{"formula": "ScBr₃(g) + 5/2 SiH₂Cl₂(g) → ScSi(s) + 3/2 SiBr₂(g) + 5 HCl(g)", "xc": "ωB97M-V with measured sublimation enthalpies and rev-vdW-DF2's formation energy of the solid", "remark": "this method missed its lab check", "298 K reaction enthalpy [eV]": 6.06}
{"formula": "the first transition state in the aqueous cleavage of the Al-N bond of AlCl2(H2O)-NHAl(OH)2(H2O) (a cluster model of AlN) by HCl", "case": "3 further explicit waters, etchant at 1 mol/L, its parts already together, a path on which the metal first binds the new group; at this point: Al-Cl forms", "xc": "B3LYP-D4/C-PCM", "distance between the central Al and the leaving N [Å]": 1.926, "modulus of the imaginary frequency ωi [cm⁻¹]": 46, "incipient Al–Cl bond length [Å]": 2.660, "∠(incoming group···central atom–leaving group) [deg]": 83}
{"formula": "non-crystalline In–Ga–Zn oxide with [In]:[Ga]:[Zn] = 5:1:3", "case": "Zn atom (bonded to 4 O; 3.28 Å from the defect) at an O vacancy with one H 2.4 Å away (charge -1; as H on metal; the missing O was bonded to 2 In, 1 Ga and 1 Zn; the metals nearest to the vacant site are In at 1.5 Å, In at 1.8 Å, Zn at 2.6 Å, Ga at 2.9 Å and Zn at 3.7 Å)", "xc": "r2SCAN", "remark": "not checked against measurements; a learned potential made the glass; it may ionize in a larger cell; metals trap two of the electrons, and in HSE06 such forms are almost never as stable as charge +1; without the cell's charged background, about 0.2 eV higher per unit of positive charge; with the core hole its sign may differ", "initial-state chemical shift of the Zn 1s binding energy from its mean in the defect-free film [eV]": -0.22, "Zn 1s binding energy shift in the initial-state approximation, relative to the same atom without the defect [eV]": -0.40}
{"formula": "clean (100)-oriented TiN surface", "case": "surface Ti atom (bonded to 5 N, and to C of the adsorbate; level with the adsorbate-free surface's top heavy atom) beside intact adsorbed CF3, areal coverage of 0.86 per square nanometer", "xc": "r2SCAN+rVV10", "d(Ti–N) [Å]": 2.13, "substrate–adsorbate bond distance d(Ti–C) [Å]": 2.27}
{"formula": "bare Cu(111)", "case": "P atom (bonded to 3 O and C) of intact adsorbed BuPO3H2, coverage 0.67 per nm²", "xc": "r2SCAN+rVV10", "smallest bond length d(P–O) [Å]": 1.49, "longest P–O bond [Å]": 1.58, "d(P–C) [Å]": 1.78, "height above the topmost non-hydrogen atom of the adsorbate-free surface [Å]": 3.2}
{"formula": "uncovered (100) face of Si₀.₅Ge₀.₅, reconstructed into asymmetric dimers with primitive (2×2) periodicity", "case": "F atom (bonded to Si of the surface; F-surface Si 1.60 Å; one of 2 alike) of reacted ClF3 (split into Cl (on Ge) and 3 × F (on Si)), areal coverage of 0.82 per square nanometer", "xc": "PBEsol ΔSCF on r2SCAN+rVV10 geometries", "remark": "one random arrangement of the alloy; other products may be lower", "EB(F 1s) (adsorbate-free surface E_vac = 0, calibrated to one experimental line) [eV]": 690.26}
{"formula": "α-cristobalite SiO2(101) with 4.9 single silanols per nm²", "case": "band of the rock of CH3 bonded to N (mixed with the antisymmetric N-C stretch of CH3 bonded to N; the 2nd highest in wavenumber of 3 such; 8 modes per cell) at the reacting site before the step O-Mo(NMe2)3* → O-MoH(NMe2)2* + MeN=CH2 (earlier: Mo(NMe2)4 binds at O-H and loses NMe2 as HNMe2), 1.6 nm² cell", "xc": "rev-vdW-DF2", "remark": "such values missed their lab check in r2SCAN+rVV10", "intensity-weighted harmonic frequency ΣI_iω_i/ΣI_i [cm⁻¹]": 1030}
{"formula": "a bilayer of ZrSSe (S-Zr-Se from the bottom) on GaSe sliding from AbbA BcA to AbbA CaB stacking", "case": "sites lettered from the bottom, anions in capitals, strained to a common lattice", "xc": "LDA", "remark": "not checked against measurements", "lattice constant [Å]": 3.683, "change in electrostatic potential difference across the slab (vacuum above minus vacuum below) [mV]": 74.5, "magnitude of ΔP_2D/2 on switching (out-of-plane dipole per unit area) [pC/m]": 0.330, "sliding barrier out of AbbA BcA stacking [meV per unit cell]": 26.12, "sliding barrier per area (out of AbbA BcA stacking) [meV/Å²]": 2.223, "interlayer sliding barrier out of the AbbA CaB stacking [meV per unit cell]": 2.89}
{"formula": "thermal ALD of Pt on Pt(111) from Pt(CH3)2(cod), then NH3", "case": "doses: 10 Pa for 2 s then 100 Pa for 10 s, with 5 s purges, cod: 1,5-cyclooctadiene", "xc": "a mean-field microkinetic model on rev-vdW-DF2 (worse than guessing on published processes)", "remark": "this model missed its lab check; the precursor already loosens a ligand as it lands; the model has no sink for the precursor's carbon, so any that stays limits growth; no sign that the precursor is stable; rests on which adsorbates are assumed to crowd each other; the precursor may go on decomposing, so the real window may end far lower; the film may be impure", "atomic layer deposition window, upper temperature (scanned 50–400 °C) [°C]": 400}
{"formula": "SiO₂ cluster model Si(OH)₂O(SiH₂O)₃ (ring), Si-O bond of Si(OH)₂-O, aqueous hydrolysis helped by NH₃", "case": "with 3 extra explicit water molecules and 1 M etchant, via an associative route", "xc": "ωB97M-V/C-PCM//B3LYP-D4", "remark": "this method missed its lab check; the change with temperature is unreliable", "log10(k_Eyring/s⁻¹) per bond at 80 °C with 1 mol/L etchant": 0.9}
{"formula": "normal spinel magnesium aluminate", "case": "vanadium substitutional on Al", "xc": "DD-RSH-CAM", "remark": "this method missed its lab check", "highest thermodynamically stable charge state [e]": 2, "lower limit of the stable charge states [e]": -1}
{"formula": "oxygen at the symmetric [11̄0] tilt boundary Σ3 (112) of fcc aluminum", "case": "interstitial solute, 5.12×10¹⁴ atoms/cm²", "xc": "r2SCAN", "remark": "the solute changed the boundary's structure", "minimum O-Al internuclear distance [Å]": 1.87, "additional expansion perpendicular to the boundary plane vs. the clean boundary [Å]": 0.11}
{"formula": "α-quartz GeO2", "sg": "P3121", "case": "F on O's site next to a vacancy of O, charge 0, spin 1/2, about C1 symmetry, nucleus: F with 1 Ge at 1.73 Å, part of the defect, 3.17 Å from the atom with the most spin", "xc": "r2SCAN on HSE06 geometries", "remark": "this charge is never the stable one", "spin density integrated over the atom's Voronoi cell [electrons]": 0.008}
{"formula": "amorphous indium-gallium oxide (3:1 In:Ga)", "case": "O atom (bonded to 2 In and 1 Ga; 3.39 Å from the defect) at interstitial H (charge +1; as a hydroxyl; nearest metals In at 2.7 Å, In at 2.7 Å, In at 2.8 Å, Ga at 3.1 Å and In at 3.5 Å)", "xc": "HSE06 on r2SCAN geometries", "remark": "such values missed their lab check; a learned potential made the glass", "¹⁷O quadrupole coupling constant (C_Q) [MHz]": 5.64}
{"formula": "bare 2×2-reconstructed Si(111) containing adatoms and rest atoms, following fluorine adsorption to 11.7 × 10¹⁴ cm⁻²", "case": "reaction 1/2 F2(g) → F(surface), 1.53 nm² supercell", "xc": "rev-vdW-DF2//r2SCAN+rVV10", "remark": "r2SCAN+rVV10 missed its lab check on metals; a rebuilt layer, which a real surface needn't reach", "mean reaction energy between zero coverage and this coverage [eV]": -4.43, "mean differential reaction energy over the coverage step from 10.4 per nm² to this coverage [eV]": -4.32}
{"formula": "bare (0001)-oriented β-Si₃N₄ surface", "case": "surface Si atom (bonded to 3 N and H; 0.4 Å below the adsorbate-free surface's top heavy atom) beside intact adsorbed B2H6, areal coverage of 0.67 per square nanometer", "xc": "HSE06 ΔSCF on r2SCAN+rVV10 geometries", "remark": "its lab check passed, but had no case like this; the surface is metastable, as it has a lower form; at best metastable, as a reacted form is lower", "EB(Si 2p3/2) (adsorbate-free surface E_vac = 0, calibrated to one experimental line) [eV]": 107.25, "Si 2p3/2 chemical shift referenced to the substrate's own Si 2p3/2 line [eV]": 0.44}
{"formula": "amorphous indium-zinc oxide (2:1 In:Zn)", "case": "O atom (bonded to 4 In; 3.02 Å from the defect) at an O vacancy holding one H (charge +1; as H on metal; the missing O was bonded to 4 In and 1 Zn; nearest metals Zn at 2.1 Å, In at 2.3 Å, In at 2.3 Å, In at 2.5 Å and In at 2.7 Å)", "xc": "r2SCAN", "remark": "such values missed their lab check; a learned potential made the glass", "¹⁷O quadrupole coupling constant (C_Q) [MHz]": 3.05, "electric field gradient asymmetry parameter": 0.65}
{"formula": "alpha-AlF3", "case": "Bi on Al's site, with the pure elements as reservoirs", "xc": "HSE06", "remark": "not checked against measurements", "formation energy with the Fermi level at midgap [eV]": 7.43, "stable charge state q at midgap EF [e]": 0.00, "energy of formation for net charge +2 with the electron chemical potential at the VBM [eV]": 3.26, "energy of formation for net charge +1 with the electron chemical potential at the VBM [eV]": 4.97, "energy of formation for net charge 0 with the electron chemical potential at the VBM [eV]": 7.43, "energy of formation for net charge -1 with the electron chemical potential at the VBM [eV]": 16.61}
{"formula": "alpha-alumina", "sg": "R3̄c", "case": "La–Ga complex (La_Al–Ga_Al), charge -1, spin 1/2, about C1 symmetry, nucleus: La with 10 O at 2.13 to 3.04 Å, part of the defect, 3.31 Å from the atom with the most spin", "xc": "HSE06", "remark": "this charge is never the stable one", "spin density integrated over the atom's Voronoi cell [electrons]": 0.002, "f-electron spin density integrated over the atomic PAW sphere [electrons]": 0.002}
{"formula": "the reaction CH3OH* → CH3O* + H* on Rh(211) precovered with 1.7 (EtCp) per nm²", "case": "1.78 nm² cell", "xc": "optB88-vdW//rev-vdW-DF2", "remark": "the same calculation in rev-vdW-DF2 missed its lab check on clean surfaces' barriers", "energy barrier for the surface reaction from the adsorbed initial state [eV]": 0.63, "reverse activation barrier from the separately adsorbed products [eV]": 1.12}
{"formula": "interstitial Ti inside the layer of free-standing monolayer TiS₃", "xc": "r2SCAN+rVV10", "remark": "depends on the cell's size; a carrier spreads over the cell; the same atoms are lower as another defect; not checked against measurements", "charge-neutral formation energy, hcp Ti reference [eV]": -0.55, "formation energy at q = 0 under titanium-rich conditions [eV]": -0.55, "formation energy at q = 0 under sulfur-rich conditions [eV]": 3.92}
{"formula": "m-HfO₂(1̄11) chlorinated to 9.2 Cl per nm²", "case": "ligand transfer Cl* + Zn(CH3)2 → CH3* + ZnCl(CH3), which hands CH3 to a top Hf atom (originally bonded to 4 O and 3 Cl), 1.31 nm² supercell", "xc": "RPBE//r2SCAN+rVV10", "remark": "r2SCAN+rVV10 missed its lab check on barriers; a far lower form of the product probably exists; includes the strain of a crowded layer", "reverse barrier from the adsorbed products [eV]": 0.15}
{"formula": "Mo(CH2CHCH2)Cp(CO)2 adsorbed on Mo(321) precovered with 1.8 CH2CHCH2 per nm²", "case": "1.67 nm² cell", "xc": "rev-vdW-DF2", "remark": "the layer rearranges into a higher form than its reference, and a lower one may exist; an adsorbate's ring lies on the surface, and has nearly left its metal; the search may have missed a lower arrangement of the layer", "adsorbate net charge from Bader charge analysis [e]": -3.17, "work function change upon adsorption, ΔΦ [eV]": -0.23, "maximum harmonic vibrational wavenumber of the adsorbate [cm⁻¹]": 3145}
{"formula": "SiF₂I* → SiF₂* + I* on the Mo/Si-terminated (110) surface of tetragonal MoSi₂", "xc": "RPBE//rev-vdW-DF2", "remark": "not checked against measurements", "ΔE_rxn (species adsorbed separately) [eV]": 0.10}